Within DFT-PBE, a two-dimensional crystal of TiS₂ is found to have an electron affinity χ of 5.72 eV. A two-dimensional crystal of MoSSe (-1% in-plane biaxial strain) was studied in PBE0@PBE, where its electron affinity χ equals 3.28 eV. A sheet of GeSb2Se4 was studied in DFT (LDA) (remark: doubtful), where its electron affinity χ equals 5.66 eV. A two-dimensional crystal of PbI₂ was studied in HSE06@PBE, where its electron affinity χ equals 3.54 eV. A two-dimensional crystal of PtO₂ was studied in DFT-PBE, where its electron affinity χ equals 5.30 eV. A two-dimensional crystal of GaIn₅S₆ was studied in DFT-PBE (remark: doubtful), where its electron affinity χ equals 4.41 eV. A sheet of SnBiSbTe4 was studied in DFT-PBE, where its electron affinity χ equals 4.35 eV. Within DFT (LDA), a two-dimensional crystal of SnGeSb₄Te₈ (+1% in-plane biaxial strain) is found to have an electron affinity χ of 4.53 eV. Within DFT-r2SCAN, a two-dimensional crystal of InS (uniaxial ε = -2.4% along the shortest lattice translation) is found to have an electron affinity χ of 4.22 eV. Within DFT-PBEsol, a two-dimensional crystal of AsSbSTe₂ (remark: doubtful) is found to have an electron affinity χ of 4.91 eV. A two-dimensional crystal of BiSbSe₂Te was studied in r²SCAN+D3(BJ), where its electron affinity χ equals 4.65 eV. Within DFT-PBEsol, a two-dimensional crystal of PtSe₂ (+2.4% in-plane biaxial strain) is found to have an electron affinity χ of 4.46 eV. Within HSE06@PBE, a two-dimensional crystal of SnSe (+1% in-plane biaxial strain) is found to have an electron affinity χ of 3.27 eV. A two-dimensional crystal of SnMg₂Br₆ (-3% in-plane biaxial strain) was studied in DFT (LDA), where its electron affinity χ equals 3.79 eV. A two-dimensional crystal of GaS (in-plane uniaxial ε = +6%, ⊥ shortest lattice translation, other dimensions kept constant) was studied in DFT-PBE, where its electron affinity χ equals 4.50 eV. Within HSE06@PBE, a sheet of SnS2 (+1.5% biaxial strain in its plane) is found to have an electron affinity χ of 4.97 eV. A two-dimensional crystal of WTeSe (+0.75% in-plane biaxial strain) was studied in DFT (LDA), where its electron affinity χ equals 3.70 eV. A sheet of Ga2SeS was studied in DFT-r2SCAN (remark: doubtful), where its electron affinity χ equals 3.69 eV. Within DFT-HSE06, a two-dimensional crystal of WSe₂ (+4% in-plane biaxial strain) is found to have an electron affinity χ of 4.00 eV. Within DFT (LDA), a two-dimensional crystal of GaIn₃Se₃S (-2.4% in-plane biaxial strain) (remark: doubtful) is found to have an electron affinity χ of 4.17 eV. A two-dimensional crystal of PtZrS₂Se₂ was studied in DFT-r2SCAN (remark: doubtful), where its electron affinity χ equals 5.33 eV. A sheet of In2Ga4Se3S3 was studied in r²SCAN+D3(BJ) (remark: doubtful), where its electron affinity χ equals 3.82 eV. A two-dimensional crystal of CrWO₆ (+3% in-plane biaxial strain) was studied in DFT (LDA) (remark: doubtful), where its electron affinity χ equals 8.54 eV. A two-dimensional crystal of HAlO₂ (uniaxially strained in-plane by +2.4%, normal to a shortest lattice vector) was studied in DFT-PBE, where its electron affinity χ equals 1.45 eV. Within DFT-PBE, a two-dimensional crystal of CuCl₂ (uniaxially strained in-plane by +3%, normal to a shortest lattice vector) (remark: doubtful) is found to have an electron affinity χ of 6.36 eV. Within DFT-PBE, a two-dimensional crystal of ZrS₂ (-1.5% in-plane biaxial strain) is found to have an electron affinity χ of 5.89 eV. A two-dimensional crystal of SnGeO₂ was studied in rev-vdW-DF2, where its electron affinity χ equals 4.04 eV. Within revTPSS, a two-dimensional crystal of GaTe (+2.4% in-plane biaxial strain) is found to have an electron affinity χ of 3.84 eV. Within DFT-PBE, a two-dimensional crystal of SnI₂ is found to have an electron affinity χ of 3.96 eV. A two-dimensional crystal of NiCl₂ was studied in DFT-PBE, where its electron affinity χ equals 5.49 eV. Within DFT-r2SCAN, a two-dimensional crystal of CdSeMoO₆ (+1.5% in-plane biaxial strain) is found to have an electron affinity χ of 5.14 eV. Within DFT-PBE, a two-dimensional crystal of SnCl₂ (fixed PbCl₂ cell) is found to have an electron affinity χ of 4.45 eV.